Crystal	Space group	System	Functional	Remark	Result
nickel monosilicide (NiSi)	Pnma	Zr(Ni) center	r2SCAN + defect scattering theory	not checked against measurements	Tr(Δρ0)/(3c) (c → 0) 45.1 μΩ cm per at.%; dilute-limit defect resistivity per at.% for current along a 34.5 μΩ cm per at.%; dρ_0,b/dc (c → 0) 51.9 μΩ cm per at.%; out-of-plane (c-axis) residual resistivity per at.%, dilute limit 49.1 μΩ cm per at.%
osmium monosilicide (OsSi)	Pm-3m	Va(Si) center	r2SCAN + defect scattering theory	not checked against measurements; may not be converged with the cell's size; spin-orbit coupling would change it	dρ_0/dc (c → 0) 8.53 μΩ cm per at.%
AlMo3	Pm-3n	N(i) center	PBEsol + defect scattering theory	not checked against measurements	dρ_0/dc (c → 0) 37.0 μΩ cm per at.%
Al3Hf	I4/mmm	N(Al) center, the 2b Al site, D022 structure	RPBE + defect scattering theory	not checked against measurements	Tr(Δρ0)/(3c) (c → 0) 42.3 μΩ cm per at.%